c-Si, antimony-vacancy complex, charge -2, spin 1/2, about D3d symmetry, nucleus: Si with 4 Si at 2.34 to 2.37 Å, 2.34 Å from the atom with the most spin, mean of 12 alike / r²SCAN on HSE06 geometries (remark: probably depends on the cell's size; sensitive to the k-mesh; the isotropic part lacks core polarization) / A_iso(²⁹Si) 4.62 MHz / anisotropic part b of the silicon-29 hyperfine interaction (where A∥ = a + 2b) 0.34 MHz
4H-SiC, carbon self-interstitial next to oxygen in an interstitial position, 4H polytype, charge -1, spin 1/2, about Cs symmetry, nucleus: Si with 4 C at 1.83 to 1.89 Å, 2.61 Å from the atom with the most spin, mean of 2 alike / DD-PBE0 on HSE06 geometries (remark: the isotropic part lacks core polarization) / A_iso(²⁹Si) -103 MHz / anisotropic part b of the silicon-29 hyperfine interaction (where A∥ = a + 2b) -7.63 MHz